Computed values

According to PBEsol on HSE06 geometries, the complex formed by Si-site Ga and Si-site Mg in 4H-carborundum (4H polytype, charge 0, spin 3/2, on the hexagonal site of Si and the quasi-cubic site of Si, about Cs symmetry, nucleus: Si with 4 C at 1.85 to 1.88 Å, 5.02 Å from the atom with the most spin, mean of 2 alike) has a N↑ − N↓ in the atom's Voronoi cell of 0.008 electrons.

At the PBEsol on HSE06 geometries level, the complex formed by Hf-site Mg and Hf-site Ta in baddeleyite-type hafnium(IV) oxide (charge -2, spin 1/2, about C1 symmetry, nucleus: Ta with 7 O at 1.98 to 2.25 Å, part of the defect and with the most spin) shows a N↑ − N↓ in the atom's Voronoi cell of 0.534 electrons.

According to HSE06, Al-site Ta in wurtzite aluminium nitride (charge 0, spin 1, about C3v symmetry, nucleus: Al with 4 N at 1.87 to 1.91 Å, 3.31 Å from the atom with the most spin, mean of 3 alike) has a N↑ − N↓ in the atom's Voronoi cell of 0.013 electrons, a net s-electron spin within the atom's projector augmented-wave sphere of 0.002 electrons, an integrated p spin density inside the atomic PAW sphere of 0.004 electrons and a d-projected spin magnetization within the atom's PAW sphere of 0.002 electrons.

According to r2SCAN on HSE06 geometries, the complex formed by Hf-site Sc and Hf-site W in ordered Hf0.5Zr0.5O2 [Pc] (polar orthorhombic phase, Hf and Zr in alternate (001) planes, charge 0, spin 1/2, about C1 symmetry, nucleus: Zr with 7 O at 2.03 to 2.27 Å, 3.41 Å from the atom with the most spin) has a N↑ − N↓ in the atom's Voronoi cell of 0.010 electrons.

At the r2SCAN on HSE06 geometries level, Ge on Si's site next to interstitial Na in alpha-quartz SiO2 [P3221] (charge 0, spin 1/2, about C1 symmetry, nucleus: O with 1 Si at 1.59 Å and 1 Ge at 1.82 Å, 1.82 Å from the atom with the most spin) (remark: this charge is never the stable one) shows a N↑ − N↓ in the atom's Voronoi cell of 0.170 electrons.

At the PBEsol on HSE06 geometries level, the complex formed by P-site N and P-site O in zinc-blende gallium monophosphide [F-43m] (charge 0, spin 1/2, about Cs symmetry, nucleus: Ga with 1 N at 2.02 Å and 3 P at 2.38 to 2.40 Å, 3.35 Å from the atom with the most spin) shows a N↑ − N↓ in the atom's Voronoi cell of 0.018 electrons.

At the r2SCAN on HSE06 geometries level, the complex formed by an Au substitutional and a Te substitutional in diamond cubic elemental silicon [Fd-3m] (charge 0, spin 1/2, about Cs symmetry, nucleus: Au with 3 Si at 2.35 to 2.38 Å and 1 Te at 2.75 Å, part of the defect and with the most spin) shows a N↑ − N↓ in the atom's Voronoi cell of 0.183 electrons.

At the PBEsol on HSE06 geometries level, Si-site Mn in zinc-blende Si0.5Ge0.5 [F-43m] (an ordered alloy, charge -1, spin 2, about Cs symmetry, nucleus: Mn with 4 Ge at 2.46 to 2.52 Å, part of the defect and with the most spin) (remark: may be spin-contaminated) shows a N↑ − N↓ in the atom's Voronoi cell of 3.909 electrons.

According to PBEsol on HSE06 geometries, the complex formed by As-site Si and As-site Si in ZB gallium monoarsenide (charge -1, spin 1/2, about C2v symmetry, nucleus: Ga with 2 Si at 2.43 to 2.44 Å and 2 As at 2.46 Å, 2.43 Å from the atom with the most spin) (remark: probably depends on the cell's size) has a N↑ − N↓ in the atom's Voronoi cell of 0.057 electrons.

At the HSE06 level, the complex formed by Al-site Si and Al-site Zr in corundum (aluminum(III) oxide) (charge +1, spin 1/2, about C1 symmetry, nucleus: Zr with 6 O at 1.99 to 2.19 Å, part of the defect and with the most spin) (remark: this charge is never the stable one) shows a N↑ − N↓ in the atom's Voronoi cell of 0.686 electrons, a net s-electron spin within the atom's projector augmented-wave sphere of 0.056 electrons, an integrated p spin density inside the atomic PAW sphere of -0.002 electrons, a d-projected spin magnetization within the atom's PAW sphere of 0.545 electrons and a f component of the site's PAW-sphere spin magnetisation of 0.001 electrons.

According to r2SCAN on HSE06 geometries, vanadium (V, which isn't a vacancy) on Zr's site in monoclinic ZrO2 [P21/c] (charge -1, spin 1, about C1 symmetry, nucleus: O with 2 Zr at 2.03 to 2.05 Å and 1 V at 2.05 Å, 2.05 Å from the atom with the most spin) has a N↑ − N↓ in the atom's Voronoi cell of 0.006 electrons.

According to DD-PBE0 on HSE06 geometries, Al on La's site next to interstitial O in hexagonal La2O3 [P-3m1] (charge +1, spin 1/2, about C1 symmetry, nucleus: La with 7 O at 2.34 to 2.72 Å, 4.79 Å from the atom with the most spin) has a N↑ − N↓ in the atom's Voronoi cell of 0.004 electrons.

At the DD-PBE0 on HSE06 geometries level, the complex formed by Ga-site Sn and an interstitial F atom in wurtzite gallium mononitride (charge +1, spin 1/2, about C1 symmetry, nucleus: Sn with 4 N at 2.05 to 2.07 Å and 1 F at 2.23 Å, part of the defect, 4.08 Å from the atom with the most spin) shows a N↑ − N↓ in the atom's Voronoi cell of 0.000 electrons.

According to HSE06, F on O's site next to Si on Hf's site in HfSiO4 [I41/amd] (charge +2, spin 1/2, about C1 symmetry, nucleus: F with 1 Si at 1.64 Å and 1 Hf at 2.47 Å, part of the defect, 2.82 Å from the atom with the most spin) has a N↑ − N↓ in the atom's Voronoi cell of -0.001 electrons.